Simulation summary

According to HSE, the Br_O defect in β-Ga2O3 (charge +2, spin 1/2, on the O site with 3 Ga at a mean 1.91 Å, about C1 symmetry, nucleus: Ga with 6 O at 1.90 to 2.08 Å, 2.08 Å from the atom with the most spin) (remark: this charge is never the stable one; the isotropic part lacks core polarization) has a principal ⁶⁹Ga hyperfine value (smallest in size) of -31.2 MHz, a principal ⁶⁹Ga hyperfine value (middle in size) of -31.8 MHz and a principal ⁶⁹Ga hyperfine value (largest in size) of -33.5 MHz. At the binary-encounter-Bethe (BEB) theory on G0W0 levels//ωB97X-D3(BJ) level, gaseous SeF6 (name: selenium hexafluoride) (remark: not checked against measurements) shows an electron energy at the peak of the ionization cross section of 120 eV.